DFT results

At the r2SCAN meta-GGA level, CuReN2 in No. 187 shows a net spin moment of 0.00 μB per atom.

According to r2SCAN meta-GGA, TiNbSe2 in P-3m1 has a net spin moment of 0.00 μB per atom.

At the r2SCAN+U level, SmMoO3 in No. 161 (remark: 4f moments left out) shows a net spin moment of 0.00 μB per atom.

According to r2SCAN+U, inverse spinel NiFe2O4 in Imma has a net spin moment of 1.14 μB per atom. As measured, NiFe2O4 (inverse spinel, Fd-3m) has a saturation moment per atom of 0.329 μB (0 K).

At the r2SCANh level, MgBeH4 in Cmcm shows a net spin moment of 0.00 μB per atom.

According to DFT (PBE), TaCoP in No. 62 has a net spin moment of 0.00 μB per atom.

At the DFT (PBE) level, PaUMo2B6 in No. 187 shows a net spin moment of 0.00 μB per atom.

According to DFT (PBE), NiHfTa2O8 in No. 35 has a net spin moment of 0.00 μB per atom.

According to DFT (PBE), TaSCl in R3m has a net spin moment of 0.00 μB per atom.

According to optB86b-vdW, BaSbO2Cl in No. 63 has a net spin moment of 0.00 μB per atom.

At the r2SCAN+rVV10 level, AgInTe2 in No. 72 shows a net spin moment of 0.00 μB per atom.

At the r2SCAN+U level, Ac4NiMn3O12 in No. 83 shows a net spin moment of 0.65 μB per atom.

According to r2SCAN+rVV10, Na2CoSe2 in Ibam has a net spin moment of 0.00 μB per atom.

According to r2SCAN+rVV10, BOF in No. 62 has a net spin moment of 0.00 μB per atom.

According to r2SCAN meta-GGA, Nb3Cu2As4 in No. 164 has a net spin moment of 0.00 μB per atom.

According to r2SCAN meta-GGA, NaRhSe2 in No. 164 has a net spin moment of 0.00 μB per atom.

At the r2SCAN+U level, Ni2FeSbO6 in R3 shows a net spin moment of 0.10 μB per atom.

According to r2SCAN+rVV10, AgInSe2 in No. 72 has a net spin moment of 0.00 μB per atom.

According to r2SCAN meta-GGA, KRh6Sn4 in P-6m2 has a net spin moment of 0.00 μB per atom.

According to r2SCAN meta-GGA, YBiThO6 in No. 1 has a net spin moment of 0.00 μB per atom.

At the DFT (PBE) level, TaWC2 in No. 166 shows a net spin moment of 0.00 μB per atom.

At the BEEF-vdW level, MnSbO2(OH) in No. 9 shows a net spin moment of 0.00 μB per atom.

According to r2SCAN meta-GGA, Y4Co2Zn3 in P2/m has a net spin moment of 0.15 μB per atom.

At the r2SCAN meta-GGA level, Na6(SO4)2ClF in No. 225 shows a net spin moment of 0.00 μB per atom.

According to r2SCAN+rVV10, Rb3AlV2O8 in No. 164 has a net spin moment of 0.00 μB per atom.

At the DFT (PBE) level, Ta2MoS6 in No. 193 shows a net spin moment of 0.00 μB per atom.

At the r2SCAN meta-GGA level, Ba4MgZr3O11 in Amm2 shows a net spin moment of 0.00 μB per atom.

According to r2SCAN meta-GGA, LaAcAl2O6 in No. 139 has a net spin moment of 0.00 μB per atom.

At the PBE0 level, SrSm2Zr4F24 in No. 123 (remark: 4f moments left out) shows a net spin moment of 0.00 μB per atom.

According to r2SCAN meta-GGA, AgCuMnTe2 in No. 9 has a net spin moment of 0.00 μB per atom.

According to r2SCAN+U, GdCuW2O8 in No. 13 (remark: the magnetic order is undecided) has a net spin moment of 0.00 μB per atom.

According to HSEsol, Rb2SnBr4Cl2 in No. 139 has a net spin moment of 0.00 μB per atom.